Calculated properties

1. the aqueous conversion of [Hf(C2O4)(OH)3(H2O)]⁻ (distorted octahedral, singlet, ligand bound by 2 carboxyl O) to [Hf(C2O4)(OH)3]⁻ (trigonal bipyramidal, singlet, ligand bound by 2 carboxyl O), balanced by liquid water; ligand, in any protonation state: oxalate: PBE0-D3(BJ)/SMD//B3LYP-D4 with no outer waters (remark: not checked against measurements) standard Gibbs free energy change at 25 °C 14.0 kJ mol⁻¹
2. amorphous SiO2 with 4.1 OH per nm², reaction Hhfac → hfac* + H* (by O-H scission, opening one of the surface's Si-O bonds; Hhfac = hexafluoroacetylacetone (enol)), 1.45 nm² cell, gas at 10 Pa: transition-state theory on optB88-vdW//r²SCAN+rVV10 (remark: r2SCAN+rVV10 missed its lab check on sticking probabilities; one patch of a glass that a learned potential made; the product can fall back, so it assumes a further step that takes 1 s; the slab has a lower form; with estimated vibrations) log10 of the site-normalized net reaction rate in s⁻¹ at 150 °C, with competing channels neglected -11.9, log10 of the site-normalized net reaction rate in s⁻¹ at 250 °C, with competing channels neglected -12.8, log10 of the site-normalized net reaction rate in s⁻¹ at 350 °C, with competing channels neglected -13.4, log10 of the site-normalized net reaction rate in s⁻¹ at 450 °C, with competing channels neglected -13.8
3. OH-terminated m-HfO2(-111) (terminal OH: 2.3 nm⁻², bridging OH: 2.3 nm⁻²), surface Hf atom (bonded to 6 O, and to N of the adsorbate; 1.8 Å below the adsorbate-free surface's top heavy atom) beside intact adsorbed BuNH2, coverage 0.76 per nm²: r²SCAN ΔSCF on r²SCAN+rVV10 geometries (remark: its lab check passed, but had no case like this; its calibration, in a metal, may not carry over; less sure for a transition metal in a compound) Hf 4f7/2 core-electron binding energy (CEBE) from the adsorbate-free substrate's vacuum level on a scale anchored to one measured line 21.40 eV
4. the reaction IrHF5* → IrF5* + H* on Ir(111): r²SCAN+rVV10//rev-vdW-DF2 (remark: this method puts whole depositions too far uphill) reaction energy with each species adsorbed separately -0.78 eV
5. gaseous PbOCl, name: chlorooxolead: binary-encounter-Bethe (BEB) theory on Hartree-Fock orbitals with an ωB97M-V threshold (remark: not checked against measurements; too low, as an outer core shell is left out) total electron impact ionisation cross-section at 100 eV 7.86 Å², total electron impact ionisation cross-section at 200 eV 6.13 Å², total electron impact ionisation cross-section at 500 eV 3.55 Å², total electron impact ionisation cross-section at 1000 eV 2.14 Å²
6. fluorinated monoclinic HfO2(-111), with 18.3 F per nm², reaction Hf* + 4 F* + 3 Zn(C2H5)2(g) → Hf vacancy + HfF(C2H5)3(g) + 3 ZnF(C2H5)(g) at a top Hf atom (originally bonded to already come out onto the surface, 6.3 Å from its site, and has 6 F), in a rebuilt form of the surface, 1.31 nm² cell: ωB97M-V//r²SCAN+rVV10 (remark: r2SCAN+rVV10 missed its lab check on which materials etch; the surface has many rebuilt forms, and lower ones may exist; the surface is metastable, as it has a lower form) overall energy of reaction per atom etched 6.48 eV
7. theta-Al2O3 (C2/m), vacancy of Al, charge -2, spin 1/2, on the Al site with 4 O at a mean 1.77 Å, about Cs symmetry, nucleus: Al with 6 O at 1.80 to 2.09 Å, part of the defect, 6.34 Å from the atom with the most spin: HSE06 (remark: the isotropic part lacks core polarization) isotropic component of the aluminum-27 hyperfine interaction -0.04 MHz, ²⁷Al anisotropic hyperfine constant b (A∥ = a + 2b) 0.07 MHz
8. pair of neutral Ag and Hf atoms in vacuum, lowest electronic state found, spin-unrestricted: scalar-relativistic r²SCAN spin-squared expectation value ⟨S²⟩ at 0.4 Å 3.76, spin-squared expectation value ⟨S²⟩ at 0.45 Å 8.76, spin-squared expectation value ⟨S²⟩ at 0.5 Å 8.76, spin-squared expectation value ⟨S²⟩ at 0.6 Å 8.75, spin-squared expectation value ⟨S²⟩ at 0.7 Å 8.75, spin-squared expectation value ⟨S²⟩ at 0.8 Å 3.79
9. reactant-side complex in the vapor-phase HfI4 + Si(O)(OSiH3)2 reaction producing Hf(OSiI(OSiH3)2)I3, singlet; second reactant: a molecular model of a silanone, which is an Si=O; surface modeled: silica: ωB97X-D3(BJ) molar entropy at 298 K and 1 bar referenced to the isolated reactants -206.4 J/(mol K), length of the additional Hf-Si bond between the two reactants 3.51 Å, Hf–Si Mayer BO (additional inter-reactant bond) 0.13, length of the additional Hf-H bond between the two reactants 2.20 Å, Hf–H Mayer BO (additional inter-reactant bond) 0.21, length of the additional Hf-O bond between the two reactants 2.16 Å
10. CHCCH adsorbed on Al-terminated RuAl(100): rev-vdW-DF2 net QTAIM charge on the adsorbate -1.64 e, work function shift on adsorption at 1 adsorbate per 1.07 nm² 0.31 eV, ω_max of the adsorbate (harmonic) 3044 cm-1
11. GaInO4Zn (P2/m), W-vacancy pair (W_In–v_In), Ga and Zn ordered in rows, charge +1, spin 1/2, on the In site with 6 O at a mean 2.19 Å and the In site with 6 O at a mean 2.19 Å, about C1 symmetry, nucleus: W with 6 O at 1.80 to 2.17 Å, part of the defect, 5.23 Å from the atom with the most spin: HSE06 (remark: transition-metal guests' couplings missed their lab check; the PAW potential made test molecules' isotropic parts too large; the isotropic part lacks core polarization; in a test radical the isotropic part was over 25% off the all-electron value) ¹⁸³W hyperfine tensor principal value of smallest magnitude 0.02 MHz, ¹⁸³W hyperfine tensor principal value of intermediate magnitude -0.05 MHz, largest-magnitude principal value of the ¹⁸³W hyperfine tensor -0.06 MHz
12. gaseous NbO, name: niobium monoxide: PBE0-D3(BJ)//ωB97X-D3(BJ) (remark: the doublet is spin-contaminated, so the true gap may differ much) doublet–quartet electronic energy gap (E_D − E_Q) 0.58 eV
13. Si-substituted Hf0.5Zr0.5O2 with the tetragonal P42/nmc structure and an Si cation fraction of 6.25%, clamped to the polar phase's (111) plane at 0% biaxial strain, in its own lowest orientation, one quasi-random Hf15Zr15Si2O64 cell: r²SCAN+rVV10 (remark: the tetragonal cell is distorted, and is tetragonal only on average) effective number of nearest neighbors of Si 4.0, average bond distance of Si to its bonded neighbors 1.674 Å, effective number of nearest neighbors of Hf 6.2, average bond distance of Hf to its bonded neighbors 2.113 Å, effective number of nearest neighbors of Zr 6.5, average bond distance of Zr to its bonded neighbors 2.142 Å
14. SrTiO3 (perovskite, 8 f.u. cell, 4 Hf in place of Ti), one quasi-random cell, stress-free, space group Cc, pseudocubic axes a ≤ b ≤ c, single domain at 0 K and fixed strain: PBEsol (remark: the same calculation in r2SCAN+rVV10 missed its lab check; seems to include a switch that may be irreversible; the cell is polar, so this may be a frozen ferroelectric's response; omits the quantum motion that keeps real SrTiO3 non-polar) dielectric constant along a between fields of ±1 MV/cm 138, a-axis polarisation induced by a field of 1 MV/cm in the less polarisable sense 5.03 μC cm⁻², stored energy density ∫E dP from 0 to 1 MV/cm along a, in the stiffer sense 2.39 J/cm³, a-axis polarisation induced by a field of 1 MV/cm in the more polarisable sense 19.31 μC cm⁻², stored energy density ∫E dP from 0 to 1 MV/cm along a, in the softer sense 5.70 J/cm³
15. gas-phase dissociative ionization e⁻ + RhMe(CO) → Rh(CO)⁺ + CH3 + 2 e⁻: CCSD(T)//ωB97X-D3(BJ) (remark: not checked against measurements; a large triples correction) E_th (thermochemical, 0 K) 10.26 eV
16. pair of neutral Li and Nb atoms in vacuum, lowest electronic state found, spin-unrestricted: scalar-relativistic PBE0 (remark: unlike r2SCAN's) number of unpaired electrons (n_α − n_β) at r = 0.5 Å 0.00, number of unpaired electrons (n_α − n_β) at r = 1.3 Å 0.00, number of unpaired electrons (n_α − n_β) at r = 1.4 Å 0.00
17. one Y atom on free-standing pristine monolayer InSe: rev-vdW-DF2 on r²SCAN+rVV10 geometries (remark: not checked against measurements; a trap on the path costs more to leave) barrier to cross the sheet from its landing position 1.17 eV
18. combined attack of HF and H3O⁺ on a Si(GeH3)(OH)2-GeH3 cluster representing SiGe with Si–Ge bond rupture in aqueous medium, 3 further explicit waters, etchant at 1 mol/L, its parts already together, associative path: ωB97M-V/SMD//B3LYP-D4 (remark: this method missed its lab check; in ωB97M-V/SMD it lies below a neighboring minimum, so is no barrier from that side) free energy of the third transition state (2 hydrogen transfers) relative to the isolated reactants at 25 °C 58.5 kJ mol⁻¹
19. the reaction CH3C(O)CHC(CH2)O* → CH3C(O)CHC(CH)O* + H* on Si-terminated CoSi2(111): RPBE//rev-vdW-DF2 (remark: the surface itself rearranges) forward barrier E_a,fwd, referenced to the adsorbed reactant 0.89 eV
20. P-doped Σ3(110) twist grain boundary in bcc molybdenum, one solute atom per 0.84 nm²: r²SCAN (remark: this method missed its lab check) segregation energy at the preferred site with respect to the substitutional position in bulk Mo (negative = exothermic) -0.43 eV
21. amorphous In-Ga-Zn oxide (In:Ga:Zn = 2:1:2), O atom (bonded to 1 Ga and 2 Zn; 3.53 Å from the defect) at an O vacancy (charge 0; the missing O was bonded to 1 In, 1 Ga and 2 Zn; nearest metals Zn at 1.5 Å, Ga at 1.7 Å, In at 1.9 Å, Zn at 2.6 Å and Zn at 3.6 Å): HSE06 on r²SCAN geometries (remark: such values missed their lab check; a learned potential made the glass) C_Q(¹⁷O) 4.47 MHz
22. Σ41 (910)[001] symmetric tilt grain boundary in bcc Nb: r²SCAN + Landauer transport (remark: this method missed its lab check; may depend on the cell's size) specific resistance (resistance × area) 0.385 fΩ m², mean reflection coefficient for electrons 42.7 %, areal Landauer conductance 1.109 ×10¹⁵ S/m²
23. Rh self-diffusion along the coincidence interface of Rh(111) with Ti(0001), matched at 16:13 surface cells, rotated by 13.9°, Ti strained by 1.6% and 1.6%: PBEsol (remark: the same calculation in r2SCAN missed its lab check; an idealized interface; metastable, as the host can rebuild around the defect; a lower path may exist) rhodium vacancy migration barrier in the [-101] direction 1.59 eV, rhodium vacancy migration barrier in the [1-21] direction 1.59 eV
24. aqueous conversion of [Sb(HPO4)(OH)2(H2O)]⁻ (seesaw, singlet, ligand bound by 1 phosphoryl O, protonated at phosphoryl O) to [Sb(H2PO4)(OH)3]⁻ (seesaw, singlet, ligand bound by 1 phosphoryl O, protonated at phosphoryl O ×2), balanced by liquid water; ligand, in any protonation state: phosphate: PBE0-D3(BJ)/SMD//B3LYP-D4 with no outer waters (remark: not checked against measurements) standard Gibbs free energy change at 25 °C -3.7 kJ mol⁻¹